Compound & Symmetry & System & Functional & Result \\
\hline
Mg2LaBa & #123 & - & LDA+SOC & density of states within about 0.2 eV of the Fermi level 1.070 states/eV per atom; mean Fermi velocity 2.848 10⁵ m/s \\
SnTe & P42/mmc & - & mTASK & density of states within about 0.2 eV of the Fermi level 0.501 states/eV per atom \\
MnP-type NiSi & Pnma & +2.25% uniaxial strain along [010] & SOGGA & density of states within about 0.2 eV of the Fermi level 0.238 states/eV per atom; energy relative to the unstrained cell 2.234 meV/atom; uniaxial stress, positive in tension 2.728 GPa \\
Ga5PtSc3 & #189 & - & r2SCAN+D3(BJ) & density of states within about 0.2 eV of the Fermi level 0.224 states/eV per atom \\
LaSi2Al2 & #139 & fixed LaGa2Al2 cell & DFT (r2SCAN) & density of states within about 0.2 eV of the Fermi level 0.502 states/eV per atom; Drude plasma energy (mean over directions) 5.205 eV; Drude plasma energy (in the basal plane) 4.810 eV; Drude plasma energy (along c) 5.916 eV; resistivity times mean free path, ρλ (mean over directions) 12.57 10⁻¹⁶ Ω m²; resistivity times mean free path, ρλ (in the basal plane) 14.63 10⁻¹⁶ Ω m² \\
Sn4NiPd & #123 & fixed PdAuSn4 cell & DFT-PBEsol & density of states within about 0.2 eV of the Fermi level 0.509 states/eV per atom; Drude plasma energy (mean over directions) 5.856 eV; Drude plasma energy (in the basal plane) 6.136 eV; Drude plasma energy (along c) 5.251 eV; resistivity times mean free path, ρλ (mean over directions) 12.03 10⁻¹⁶ Ω m²; resistivity times mean free path, ρλ (in the basal plane) 10.99 10⁻¹⁶ Ω m² \\
ZrHf3CN3 & #221 & +1.6% equibiaxial strain in (110), other strain components zero & DFT-PBEsol & density of states within about 0.2 eV of the Fermi level 0.284 states/eV per atom; energy relative to the unstrained cell 11.92 meV/atom; mean in-plane stress, positive in tension 9.799 GPa \\
MoN & #194 & +2.4% equibiaxial strain in (10-10), other strain components zero & DFT-PBEsol & density of states within about 0.2 eV of the Fermi level 0.410 states/eV per atom; energy relative to the unstrained cell 31.84 meV/atom; mean in-plane stress, positive in tension 20.38 GPa \\
IrTi & #65 & - & DFT (r2SCAN) & density of states within about 0.2 eV of the Fermi level 0.648 states/eV per atom; mean Fermi velocity 3.723 10⁵ m/s \\
B1 ZnS & - & - & rVV10 & density of states within about 0.2 eV of the Fermi level 0.289 states/eV per atom; mean Fermi velocity 3.436 10⁵ m/s \\
Al3Ni2Mo & #123 & - & r2SCAN+rVV10 & density of states within about 0.2 eV of the Fermi level 0.373 states/eV per atom \\
Al2CuZr & #123 & - & SCAN & density of states within about 0.2 eV of the Fermi level 0.380 states/eV per atom; mean Fermi velocity 5.699 10⁵ m/s \\
AgCuMo6 & #200 & - & optB86b-vdW & density of states within about 0.2 eV of the Fermi level 0.841 states/eV per atom \\
L21 InCu2Sc & - & (001) biaxial strain, ε = -1% & WC & density of states within about 0.2 eV of the Fermi level 0.374 states/eV per atom; mean Fermi velocity 5.892 10⁵ m/s \\
TiSc2O & #65 & - & BLYP & density of states within about 0.2 eV of the Fermi level 0.812 states/eV per atom; mean Fermi velocity 2.621 10⁵ m/s \\
Heusler Rh2CuSn & Fm-3m & - & WC & density of states within about 0.2 eV of the Fermi level 0.408 states/eV per atom; mean Fermi velocity 5.057 10⁵ m/s \\
W2NbSb & P42/mmc & on the lattice of Ta2NbSb & hybrid DFT (HSE06) & density of states within about 0.2 eV of the Fermi level 0.480 states/eV per atom \\
Ni5Os & #65 & - & DFT (r2SCAN) & density of states within about 0.2 eV of the Fermi level 1.317 states/eV per atom \\
Zn2TiSi & #123 & +2% equibiaxial strain in (001), other strain components zero & DFT-PBEsol & density of states within about 0.2 eV of the Fermi level 0.313 states/eV per atom; mean Fermi velocity 6.106 10⁵ m/s; energy relative to the unstrained cell 10.05 meV/atom; mean in-plane stress, positive in tension 5.896 GPa \\
AlZnNi3Ca & #10 & - & DFT (r2SCAN) & density of states within about 0.2 eV of the Fermi level 0.537 states/eV per atom \\
MoWHfTa & #99 & fixed TaNbWMo cell & DFT (r2SCAN) & density of states within about 0.2 eV of the Fermi level 1.085 states/eV per atom; mean Fermi velocity 5.238 10⁵ m/s; Drude plasma energy (mean over directions) 7.867 eV; Drude plasma energy (in the basal plane) 7.901 eV; Drude plasma energy (along c) 7.799 eV; resistivity times mean free path, ρλ (mean over directions) 5.183 10⁻¹⁶ Ω m² \\
AgVZr & #129 & - & AM05 & density of states within about 0.2 eV of the Fermi level 0.813 states/eV per atom \\
hexagonal Co2Ge & P63/mmc & - & DFT (LDA) & density of states within about 0.2 eV of the Fermi level 1.085 states/eV per atom \\
TaNb2VC4 & P3m1 & on the lattice of TaNb2SiC4 & DFT (r2SCAN) & density of states within about 0.2 eV of the Fermi level 0.377 states/eV per atom \\